First-principles data

1. Nb₄Co₅Ir₃ [No. 10]: HSE (remark: doubtful: the cell and its end members may not have kept one structure) ΔE_mix vs. Fd3̄m NbCo₂ and Fd3̄m NbIr₂ -454.1 meV/atom